InAlPSb (Pmm2, no. 25)
functional: r²SCAN
a-axis length: 4.251 Å
b-axis length: 4.254 Å
c-axis length: 18.06 Å

Bi$_{2}$Se$_{2}$ClI (P3m1, no. 156), $\mathrm{Ti_{Bi}}$ (6-fold site), 1 in 8
functional: rVV10
calculated largest gap near E$_{F}$: 0.982 eV
calculated ε(lowest unoccupied) − ε(highest occupied): 0.000 eV

Bi$_{2}$Sb$_{2}$SeTe$_{5}$ (P2/m, no. 10)
functional: HSE06+D3
strong optical absorption onset E$_{onset}$ at 10 μm⁻¹: 1.331 eV
reflectance at 589 nm: 59.01 %
589 nm refractive index: 5.804
193 nm refractive index: 0.962
k at 193 nm: 1.383

α-PbO2-type GeO$_{2}$ (Pbcn, no. 60), $\mathrm{Mg_{Ge}}$, 1 in 8
functional: MGGAC
cell spin magnetic moment: 1.999 Bohr magnetons
largest local spin magnetic moment μ$_{spin}$: 0.417 Bohr magnetons

α-Ti (P6$_{3}$/mmc, no. 194), $\mathrm{Ir_{Ti}}$, 1 in 36
functional: SevenNet-0 (machine-learned potential)
ΔE$_{sub}$: -2.43 eV

La$_{3}$PSe$_{2}$ (Immm, no. 71), neutral $\mathrm{V_{P}}$, 30-atom cell, from the pure elements
functional: HSE
remark: doubtful: it includes the strain energy of another functional's geometry
defect formation enthalpy ΔH$_{f}$: 4.26 eV

Ni$_{2}$CuTe$_{4}$S$_{2}$ (Cm, no. 8)
functional: HISS+SOC
remark: doubtful: it includes the strain energy of another functional's geometry
excess enthalpy over a mechanical mixture of C2/m Ni$_{2}$CuTe$_{6}$ and C2/m Ni$_{2}$CuS$_{6}$: 79.04 meV/atom

TiMoN (P4/nmm, no. 129)
functional: SCAN+rVV10
N(E) within ~0.4 eV of E$_{F}$: 0.529 states/eV per atom

Y$_{3}$Al$_{2}$ (P4/mbm, no. 127), neutral $\mathrm{V_{Al}}$, 30-atom cell
functional: HSE
N(E) within ~0.4 eV of E$_{F}$: 0.792 states/eV per atom

Ba$_{2}$CdP$_{2}$ (Cmc2$_{1}$, no. 36), (110) face, 12.9 Å film
functional: BLYP
calculated smallest direct gap: 0.897 eV

BaRhGe3 (I4mm), (100) surface, 9.0 Å film
functional: r²SCAN
surface energy γ: 0.85 J/m2

V$_{3}$Te$_{2}$Se$_{4}$ (Cm, no. 8)
functional: MACE-MPA-0 (machine-learned potential)
remark: doubtful: it includes the strain energy of another functional's geometry
E$_{form}$: -0.57 eV atom⁻¹

Sc$_{6}$In$_{2}$O (Fm$\bar{3}$m, no. 225), (111) face, 10.3 Å film
functional: HSE
remark: doubtful: it includes the strain energy of another functional's geometry
surface energy γ: 1.22 J/m2

LaTa$_{2}$SiGeC (P4mm, no. 99)
functional: HSE
calculated E$_{g}$: 0.00 eV

YGe$_{2}$NbO$_{6}$ (Amm2, no. 38)
functional: SevenNet-l3i5+D3(BJ) (machine-learned potential)
E$_{form}$: -2.17 eV atom⁻¹

NbMnAs (P-62m), (10-10) surface, 22.3 Å film
functional: HSE12s
remark: not the ground state
magnetic moment per atom: 1.22 μB per atom